First-principles data

calcium pyroniobate (Ca2Nb2O7) [#227], v_O, site 8a at 0.12 0.12 0.12, in the growth that favours it most
functional: r2SCAN with HSE06 band edges
remark: further charges may be stable; The perfect crystal gains by a distortion that a defect or a carrier set off in another calculation, so it is probably unstable at 0 K, and these numbers are for the undistorted form
formation energy with Fermi level in mid gap: -0.56 eV

W2O11P2 [#62], Ta_W, site 4c at 0.2 0.25 0.6, in the growth that favours it most
functional: r2SCAN with HSE06 band edges
formation energy with Fermi level in mid gap: 2.05 eV

zinc dibromide (ZnBr2) [#142], Mn_Zn, in the growth that favours it most
functional: r2SCAN+rVV10 with HSE06 band edges
remark: further charges may be stable
formation energy with Fermi level in mid gap: 0.27 eV

Sc4Ba3O9 [#166], K_Ba, site 6c at 0 0 0.42, in the growth that favours it most
functional: r2SCAN with HSE06 band edges
formation energy with Fermi level in mid gap: -0.60 eV

cubic pyrochlore yttrium digermanate, Sb_Ge, in the growth that favours it most
functional: r2SCAN with HSE06 band edges
formation energy with Fermi level in mid gap: -0.53 eV

double perovskite MoMgBa2O6, Ba_Mg, in the growth that favours it most
functional: r2SCAN with HSE06 band edges
formation energy with Fermi level in mid gap: 3.39 eV

Sr4SeS3 [#12], Se_i, in the growth that favours it most
functional: r2SCAN+rVV10 with HSE06 band edges
formation energy with Fermi level in mid gap: 1.61 eV

normal spinel dimagnesium titanate, Ti_i, in the growth that favours it most
functional: r2SCAN with HSE06 band edges
formation energy with Fermi level in mid gap: 0.60 eV